DFT results

| Crystal | Space group | Functional | Result |
|---|---|---|---|
| AuCu3-type LaPb3 | - | DFT-PBE | net spin moment 0.00 μB per atom |
| CuLaSe2 | P21/c | hybrid DFT (HSE06) | calculated VBM–CBM gap 1.73 eV |